Computed values

Formula  Symmetry  Theory  ω<sub>LO</sub>,max [1/cm]
HfV<sub>2</sub>O<sub>6</sub>  Cm, no. 8  r2SCAN+U and HSE06  929
Gd2Ge2O7  P1  r2SCAN and HSE06  866